{"compound": "SiBrI₂* dissociation into SiBrI* + I* on ScSi(010) (Sc/Si termination, c < a < b setting)", "method": "r2SCAN+rVV10//rev-vdW-DF2", "remark": "the same calculation in rev-vdW-DF2 missed its lab check; further bonds break past the saddle", "forward barrier E_a,fwd, referenced to the adsorbed reactant [eV]": 0.04}
{"compound": "reaction AlH(N(CH3)3)* → AlH* + N(CH3)3* on Al/Cu-terminated θ-CuAl2(101)", "method": "optB88-vdW//rev-vdW-DF2", "remark": "the same calculation in rev-vdW-DF2 missed its lab check", "forward barrier E_a,fwd, referenced to the adsorbed reactant [eV]": 0.75}
{"compound": "N₂H₄(ads) → NH₂NH(ads) + H(ads) on Ir(211) at a NH precoverage of 9.1 nm⁻²", "system": "periodic surface cell of 1.09 square nanometres", "method": "rev-vdW-DF2", "remark": "this method missed its lab check on clean surfaces' barriers; the layer rearranges into a higher form than its reference, and a lower one may exist", "forward barrier E_a,fwd, referenced to the adsorbed reactant [eV]": 1.34, "E_TS − E(separately adsorbed products) [eV]": 0.94, "difference in gas-referenced transition-state energy between the covered and clean surfaces (covered − clean) [eV]": 1.51}
{"compound": "the reaction HCOOH* → COOH* + H* on Mo(110) precovered with 10.7 CO per nm²", "system": "1.12 nm² cell", "method": "rev-vdW-DF2", "remark": "this method missed its lab check on clean surfaces' barriers; the barrier may be too high, as the path starts above the reactants' lowest state", "forward barrier E_a,fwd, referenced to the adsorbed reactant [eV]": 0.88, "E_TS − E(separately adsorbed products) [eV]": 1.20, "difference in gas-referenced transition-state energy between the covered and clean surfaces (covered − clean) [eV]": 1.43}
{"compound": "CH₃CH₂OH(ads) → CH₂CH₂OH(ads) + H(ads) on Ru(0001) at a CH₃ precoverage of 5.9 nm⁻²", "system": "periodic surface cell of 1.02 square nanometres", "method": "r2SCAN+rVV10//rev-vdW-DF2", "remark": "the same calculation in rev-vdW-DF2 missed its lab check on clean surfaces' barriers", "forward barrier E_a,fwd, referenced to the adsorbed reactant [eV]": 0.73, "E_TS − E(separately adsorbed products) [eV]": 1.00, "apparent activation barrier, referenced to the gas-phase reactant [eV]": 0.16}
{"compound": "reaction Rh(acac)(cod)* → Rh(CH3C(O)CHC(CH2)O)(cod)* + H* on Rh(111) precovered with 15.9 Zn per nm²", "system": "1.57 nm² cell, acac: acetylacetonate, cod: 1,5-cyclooctadiene", "method": "rev-vdW-DF2", "remark": "this method missed its lab check on clean surfaces' barriers", "forward barrier E_a,fwd, referenced to the adsorbed reactant [eV]": 1.37, "apparent activation barrier, referenced to the gas-phase reactant [eV]": 0.54}
{"compound": "reaction Al(CH₃O)I* → AlI* + CH₃O* on Al-terminated D0₂₃-ZrAl₃(110)", "method": "r2SCAN+rVV10//rev-vdW-DF2", "remark": "the same calculation in rev-vdW-DF2 missed its lab check", "forward barrier E_a,fwd, referenced to the adsorbed reactant [eV]": 0.72}
{"compound": "SiHF₂* dissociation to SiHF* + F* at the (111) surface of platinum", "method": "rev-vdW-DF2", "remark": "this method missed its lab check", "forward barrier E_a,fwd, referenced to the adsorbed reactant [eV]": 1.65}
{"compound": "reaction Ni(tmeda)* → Ni* + tmeda* on Al-terminated NiAl(100)", "system": "tmeda: tetramethylethylenediamine", "method": "r2SCAN+rVV10//rev-vdW-DF2", "remark": "the same calculation in rev-vdW-DF2 missed its lab check", "forward barrier E_a,fwd, referenced to the adsorbed reactant [eV]": 0.92}
{"compound": "the reaction SiH3Cl* → SiH2Cl* + H* on Si-terminated C54-TiSi2(111) precovered with 8.8 Br per nm²", "system": "1.36 nm² cell", "method": "rev-vdW-DF2", "remark": "this method missed its lab check on clean surfaces' barriers; the surface itself rearranges; the layer rearranges into a lower form than its reference; the layer has a lower arrangement that the search missed; the barrier may be too high, as the path starts above the reactants' lowest state; counts from the reactant's rearranged layer; the top may be too high, as its layer is in a higher form than the reactant's; the search may have missed a lower arrangement of the layer; may include a further rebuilding of the surface; the layer is metastable", "forward barrier E_a,fwd, referenced to the adsorbed reactant [eV]": 1.85}
{"compound": "SiCl₄(ads) → SiCl₃(ads) + Cl(ads) on Mo₃Si(110) (Si termination, Si precoverage 5.9 nm⁻²)", "system": "periodic surface cell of 1.35 square nanometres", "method": "r2SCAN+rVV10//rev-vdW-DF2", "remark": "the same calculation in rev-vdW-DF2 missed its lab check on clean surfaces' barriers", "forward barrier E_a,fwd, referenced to the adsorbed reactant [eV]": 1.21, "E_TS − E(separately adsorbed products) [eV]": 1.02, "apparent activation barrier, referenced to the gas-phase reactant [eV]": 0.79}
{"compound": "the reaction AlCl3* → AlCl2* + Cl* on Al/Rh-terminated RhAl(110) precovered with 15.8 Rh per nm²", "system": "1.01 nm² cell", "method": "r2SCAN+rVV10//rev-vdW-DF2", "remark": "the same calculation in rev-vdW-DF2 missed its lab check on clean surfaces' barriers; an adsorbed state may be short-lived", "forward barrier E_a,fwd, referenced to the adsorbed reactant [eV]": 0.13}